{"formula": "gas-phase EI fragmentation NbF₂Cl₃ + e⁻ → [NbFCl₃]⁺ + F + 2e⁻", "xc": "CCSD(T)//ωB97X-D3(BJ)", "remark": "not checked against measurements; some of this molecule's thresholds have a large triples correction", "thermochemical threshold at 0 K [eV]": 12.64}
{"formula": "the gas-phase ion-pair formation e⁻ + TiPh(OMe)3 → TiPh(OMe)2⁺ (rearranged) + OCH3⁻ + e⁻", "xc": "B2GP-PLYP-D3(BJ)//ωB97X-D3(BJ)", "remark": "not checked against measurements", "thermochemical threshold at 0 K [eV]": 9.09}
{"formula": "the gas-phase dissociative electron attachment e⁻ + SnCl3(hfac) → SnCl2(hfac) + Cl⁻", "case": "hfac: hexafluoroacetylacetonato", "xc": "PBE0-D3(BJ)//ωB97X-D3(BJ)", "remark": "not checked against measurements", "thermochemical threshold at 0 K [eV]": -0.18}
{"formula": "gas-phase dissociative electron attachment e⁻ + MnCp(CO)(N2) → Mn(CO)(N2)⁻ + Cp", "xc": "B2GP-PLYP-D3(BJ)//ωB97X-D3(BJ)", "remark": "not checked against measurements; a ground state's spin is unsure; spin-contaminated", "thermochemical threshold at 0 K [eV]": 3.36}
{"formula": "the gas-phase dissociative ionization e⁻ + Ti(NMe2)(OH) → Ti(OH) + NMe2⁺ (rearranged) + 2 e⁻", "xc": "PBE0-D3(BJ)//ωB97X-D3(BJ)", "remark": "not checked against measurements; a ground state's spin is unsure", "thermochemical threshold at 0 K [eV]": 9.38}
{"formula": "gas-phase dissociative ionization e⁻ + As(NMe2) → As + NMe2⁺ (rearranged) + 2 e⁻", "xc": "CCSD(T)//ωB97X-D3(BJ)", "remark": "not checked against measurements; a ground state's spin is unsure", "thermochemical threshold at 0 K [eV]": 7.84}
{"formula": "the gas-phase dissociative ionization e⁻ + AsCl2(NEt2) → AsCl(NEt2)⁺ + Cl + 2 e⁻", "xc": "CCSD(T)//ωB97X-D3(BJ)", "remark": "not checked against measurements", "thermochemical threshold at 0 K [eV]": 9.86}
{"formula": "the gas-phase dissociative electron attachment e⁻ + Sc(OH)(OiPr)2 → Sc(OiPr)2 + OH⁻", "xc": "ωB97M-V//ωB97X-D3(BJ)", "remark": "not checked against measurements", "thermochemical threshold at 0 K [eV]": 3.69}
{"formula": "gas-phase dissociative ionization e⁻ + TePh2 → TePh⁺ + Ph + 2 e⁻", "xc": "r²SCAN-D4//ωB97X-D3(BJ)", "remark": "not checked against measurements", "thermochemical threshold at 0 K [eV]": 10.27}
{"formula": "gas-phase ion-pair formation e⁻ + Cu(nacnac)(NH3) → Cu(NH3)⁻ (as loosely held pieces) + nacnac⁺ (rearranged) + e⁻", "case": "nacnac: N,N'-dimethyl-2,4-pentanediiminato", "xc": "ωB97M-V//ωB97X-D3(BJ)", "remark": "not checked against measurements", "thermochemical threshold at 0 K [eV]": 7.31}
{"formula": "the gas-phase dissociative ionization e⁻ + SnCl3(hfac) → SnCl2(hfac) + Cl⁺ + 2 e⁻", "case": "hfac: hexafluoroacetylacetonato", "xc": "PBE0-D3(BJ)//ωB97X-D3(BJ)", "remark": "not checked against measurements", "thermochemical threshold at 0 K [eV]": 16.31}
{"formula": "gas-phase dissociative electron attachment e⁻ + TeH(hmds) → Te(hmds)⁻ + H", "case": "hmds: bis(trimethylsilyl)amido", "xc": "B2GP-PLYP-D3(BJ)//ωB97X-D3(BJ)", "remark": "not checked against measurements", "thermochemical threshold at 0 K [eV]": 0.49}
{"formula": "gas-phase dissociative electron attachment e⁻ + Fe(CO)4(NMe3) → Fe(CO)3(NMe3)⁻ + CO", "xc": "ωB97M-V//ωB97X-D3(BJ)", "remark": "not checked against measurements; the double hybrid and the other functionals disagree; spin-contaminated", "thermochemical threshold at 0 K [eV]": 0.42}
{"formula": "the gas-phase dissociative ionization e⁻ + ScEt2(OH) → ScEt2 + OH⁺ + 2 e⁻", "xc": "r²SCAN-D4//ωB97X-D3(BJ)", "remark": "not checked against measurements", "thermochemical threshold at 0 K [eV]": 18.60}
{"formula": "gas-phase ion-pair formation e⁻ + AsMe2(SiMe3) → AsMe(SiMe3)⁺ (rearranged) + CH3⁻ + e⁻", "xc": "PBE0-D3(BJ)//ωB97X-D3(BJ)", "remark": "not checked against measurements", "thermochemical threshold at 0 K [eV]": 9.85}
{"formula": "gas-phase dissociative electron attachment e⁻ + TaMeCl4 → TaCl4 + CH3⁻", "xc": "CCSD(T)//ωB97X-D3(BJ)", "remark": "not checked against measurements", "thermochemical threshold at 0 K [eV]": 2.28}
{"formula": "the gas-phase dissociative ionization e⁻ + Pd(OH)(Me-amd) → Pd(Me-amd) + OH⁺ + 2 e⁻", "case": "Me-amd: N,N'-dimethylacetamidinato", "xc": "PBE0-D3(BJ)//ωB97X-D3(BJ)", "remark": "not checked against measurements", "thermochemical threshold at 0 K [eV]": 15.86}
{"formula": "the gas-phase dissociative electron attachment e⁻ + Hf(NMe2)3(SMe) → Hf(NMe2)3⁻ + SMe", "xc": "PBE0-D3(BJ)//ωB97X-D3(BJ)", "remark": "not checked against measurements", "thermochemical threshold at 0 K [eV]": 3.92}
{"formula": "the gas-phase dissociative ionization e⁻ + CoCp(NMe3) → CoCp + NMe3⁺ + 2 e⁻", "xc": "ωB97M-V//ωB97X-D3(BJ)", "remark": "not checked against measurements", "thermochemical threshold at 0 K [eV]": 9.09}
{"formula": "gas-phase dissociative ionization e⁻ + Si(CH2tBu)Cl3 → SiCl3 + CH2tBu⁺ (rearranged) + 2 e⁻", "xc": "CCSD(T)//ωB97X-D3(BJ)", "remark": "not checked against measurements", "thermochemical threshold at 0 K [eV]": 10.51}
{"formula": "gas-phase dissociative electron attachment e⁻ + La(SiMe3)Cl2 → LaCl2⁻ + SiMe3", "xc": "PBE0-D3(BJ)//ωB97X-D3(BJ)", "remark": "not checked against measurements", "thermochemical threshold at 0 K [eV]": 1.14}
{"formula": "gas-phase dissociative ionization e⁻ + Pd(OH)(hfac) → Pd(OH)⁺ + hfac + 2 e⁻", "case": "hfac: hexafluoroacetylacetonato", "xc": "PBE0-D3(BJ)//ωB97X-D3(BJ)", "remark": "not checked against measurements", "thermochemical threshold at 0 K [eV]": 11.86}
{"formula": "the gas-phase dissociative electron attachment e⁻ + TeCl(NiPr2) → TeCl⁻ + NiPr2", "xc": "r²SCAN-D4//ωB97X-D3(BJ)", "remark": "not checked against measurements", "thermochemical threshold at 0 K [eV]": -0.43}
{"formula": "gas-phase dissociative ionization e⁻ + GeMe3(NSi2H6) → GeMe3 + NSi2H6⁺ (rearranged) + 2 e⁻", "xc": "CCSD(T)//ωB97X-D3(BJ)", "remark": "not checked against measurements", "thermochemical threshold at 0 K [eV]": 10.07}
{"formula": "gas-phase dissociative electron attachment e⁻ + S(OtBu)2 → S(OtBu) + OtBu⁻", "xc": "B2GP-PLYP-D3(BJ)//ωB97X-D3(BJ)", "remark": "not checked against measurements", "thermochemical threshold at 0 K [eV]": 0.91}
{"formula": "gas-phase dissociative electron attachment e⁻ + Cu(MeCp)2 → Cu(MeCp)⁻ + MeCp", "xc": "B2GP-PLYP-D3(BJ)//ωB97X-D3(BJ)", "remark": "not checked against measurements", "thermochemical threshold at 0 K [eV]": 0.90}
{"formula": "gas-phase dissociative ionization e⁻ + Pd(OH)(dmap) → Pd(dmap)⁺ + OH + 2 e⁻", "case": "dmap: 1-dimethylamino-2-propoxo", "xc": "PBE0-D3(BJ)//ωB97X-D3(BJ)", "remark": "not checked against measurements", "thermochemical threshold at 0 K [eV]": 9.55}
{"formula": "gas-phase dissociative electron attachment e⁻ + Mn(OH)(Me-amd) → Mn(Me-amd)⁻ + OH", "case": "Me-amd: N,N'-dimethylacetamidinato", "xc": "r²SCAN-D4//ωB97X-D3(BJ)", "remark": "not checked against measurements", "thermochemical threshold at 0 K [eV]": 4.09}
{"formula": "gas-phase dissociative electron attachment e⁻ + CoCp(CO)(NCMe) → Co(CO)(NCMe) + Cp⁻", "case": "NCMe: acetonitrile", "xc": "B2GP-PLYP-D3(BJ)//ωB97X-D3(BJ)", "remark": "not checked against measurements; a ground state's spin is unsure; spin-contaminated", "thermochemical threshold at 0 K [eV]": 1.09}
{"formula": "the gas-phase dissociative electron attachment e⁻ + VCl3(NEt2) → VCl3 + NEt2⁻", "xc": "PBE0-D3(BJ)//ωB97X-D3(BJ)", "remark": "not checked against measurements", "thermochemical threshold at 0 K [eV]": 2.09}
{"formula": "gas-phase dissociative ionization e⁻ + BCl3(PMe3) → BCl3 + PMe3⁺ + 2 e⁻", "xc": "CCSD(T)//ωB97X-D3(BJ)", "remark": "not checked against measurements", "thermochemical threshold at 0 K [eV]": 9.13}
{"formula": "gas-phase dissociative electron attachment e⁻ + Co(CO)(NO)(NCMe) → Co(CO)(NCMe)⁻ (rearranged) + NO", "case": "NCMe: acetonitrile", "xc": "CCSD(T)//ωB97X-D3(BJ)", "remark": "not checked against measurements; some of this molecule's thresholds have a large triples correction; a ground state's spin is unsure", "thermochemical threshold at 0 K [eV]": 1.07}